Calculated properties

cubic Cu2Mn3Se4 (space group #215) / HSE / calculated E_gap: 1.77 eV
YBe[BO3(OH)](OH) (space group P21) / HSE / calculated E_g^dir: 6.94 eV
Sc3Ga2 (space group Immm) / r²SCAN / largest local moment: 0.22 Bohr magnetons / saturation magnetic polarisation J_s: 0.12 T / absolute value of the spin polarization at E_F: 43 % / energy of the lowest non-ferromagnetic order relative to the ferromagnetic state: 10 meV per magnetic atom
(511)-oriented orthorhombic FeNi2Pt2 surface (space group #65) / r²SCAN / surface formation energy: 1.87 J/m²
orthorhombic Lu2Fe4GeSiC2 (space group #51) / r²SCAN / compression modulus: 146 GPa
Ag2HfSiO5 (space group P21/c) / r²SCAN / enthalpy of formation: -2.31 eV atom⁻¹
CaPb(BO3)2 (space group R-3) / GW (G0W0 from HSE06) / calculated E_gap: 4.81 eV
rhombohedral WRe2CN (space group #160) / r²SCAN / calculated E_gap: 0.00 eV
trigonal Pt2TeO6 (space group #157) / r²SCAN / average volume per atom: 12.6 Å³/atom
monoclinic GdGaO2 (space group #4) / r²SCAN (remark: the magnetic order is undecided) / net magnetization: 0.35 μB per atom
orthorhombic KGaH4 (space group #62) / r²SCAN / ΔE for H2 release: 0.31 eV per molecule / first-stage gravimetric H2 release capacity: 1.79 %
monoclinic CuNi2PtO5 (space group #11) / r²SCAN+U / average volume per atom: 10.6 Å³/atom
trigonal FeSc2TaS6 (space group #157) / r²SCAN+rVV10 / average volume per atom: 19.6 Å³/atom
L10 FePd / PBEsol+DMFT at 600 K with a fixed double counting / smaller of the magnetic-ion shares of the valence and conduction band edge states in DMFT, taken as 0 when no gap exists or a wide band sets it: 0.00 % / mean long-time local moment on iron in dynamical mean-field theory: 2.77 Bohr magnetons
trigonal Hf3V6MnAl2 (space group #156), double counting: fixed, bands: r2scan, kelvin: 600 / r²SCAN+DMFT at 600 K with a fixed double counting, paramagnetic / paramagnetic DMFT band gap: 0.0 eV / long-time local moment from DMFT: 2.65 Bohr magnetons / DMFT local moment μ_loc (instantaneous): 3.15 Bohr magnetons
monoclinic BiAl2O5 (space group #4) / r²SCAN+rVV10 / average volume per atom: 13.2 Å³/atom